Within r²SCAN+rVV10, rhombohedral InAg3Sb2S6 in R3, #146 is found to have an energy of formation of -0.30 eV per atom.
Within r²SCAN+rVV10, orthorhombic TaBiLi2O6 in P2221, #17 is found to have a net moment of 0.00 μB per atom.
ZnSO4 in I-4 was studied in HSE06, where its net moment equals 0.00 μB per atom.
Within r²SCAN, alpha-LaB3O6 is found to have a density of 4.20 g/cm³, an energy above competing phases of 7 meV/atom and a cohesive energy of 6.93 eV/atom. When it is measured, the density is 4.18 g/cm³ (monoclinic, single crystal).
Within r²SCAN+U, NiIn3V4O16 in P-1 is found to have an energy of formation of -2.07 eV per atom.
Within r²SCAN, orthorhombic Al3Pd17Fe10 in Cmm2, #35 (remark: the magnetic order is undecided) is found to have a largest atomic moment of 3.19 μB, a magnetisation of 0.00 T, a size of the spin polarisation at Fermi level of 0.00 % and a lead of parallel spins over the best other order of -3 meV per magnetic atom.
triclinic K2SbAsF10 in P1, #1 was studied in HSE06, where its computed least direct gap equals 5.34 eV and its computed band gap with spin-orbit coupling equals 5.01 eV.
rhombohedral Hf3Rb4Te8 in R-3m, #166 was studied in HSE06, where its computed least direct gap equals 0.70 eV and its computed band gap with spin-orbit coupling equals 0.35 eV.
Within r²SCAN, the (010) surface of Sc5O2N3 in C2/m is found to have a work function of 1.50 eV.
Within r²SCAN, ZnGa2GeN4 in I-42m is found to have a volume of 11.3 Å³ per atom.
Within r²SCAN, SrNb2Se4 in Pmmn is found to have a computed band gap of 0.75 eV.
Within r²SCAN+rVV10, interstitial H in InGeTe2 in R-3m is found to have a binding energy of one added H atom of -0.82 eV, a volume that one added H atom takes up of 9.0 Å³ and a change of the cell's net moment with one H atom added of 0.00 μB.